Computed values

According to HSE06 ΔSCF on r2SCAN+rVV10 geometries, an F atom (bonded to Si of the surface; accepting an H bond from O) of reacted SiF4 (split into CH3F3Si (with CH3 from the slab, with no bond to the surface) and F (on Si)) on α-cristobalite SiO2(101) with 2.4 OSiMe3 and 2.4 OH per nm² (coverage 0.61 per nm²) (remark: not checked against measurements; one of several forms of this termination; other products may be lower) has a core-level F 1s binding-energy shift (relative to F bonded to Si in gaseous SiF4) of -3.00 eV.

At the r2SCAN + Landauer transport level, the Σ5(310) symmetric tilt grain boundary with tilt axis [001] in fcc copper (remark: this method missed its lab check) shows a specific resistance of 0.153 fΩ m², a mean electron reflection probability of 14.9 % and a Landauer conductance per area of 0.9739 ×10¹⁵ S/m².

At the rev-vdW-DF2 level, one In-for-Al substitution 1.1 Å deep in Al3Ti(110) with Al termination (remark: this method missed its lab check on pure metals) shows a substitution energy (In taken from gaseous InH3 minus 3/2 H2, Al returned to solid Al) of -1.63 eV.

At the transition-state theory on optB88-vdW//r2SCAN+rVV10 level, the reaction [C6H17N2Si]* + Hf(NMe2)4 → NMe2* + [C6H17N2Si]Hf(NMe2)3* (Hf(NMe2)4 = tetrakis(dimethylamido)hafnium) at a full inhibitor layer of bis(dimethylamino)dimethylsilane (bound by SiMe2(NMe2)2 → SiC6H17N2* + ½ H2; 2.0 per nm²) on bare Mo(110) (1.54 nm² cell, gas at 10 Pa) (remark: not checked against measurements; from a constrained structure, not a true saddle; with estimated vibrations) shows a log10 of the rate constant of the reaction from the adsorbed state in s⁻¹ (250 °C) of -20.7.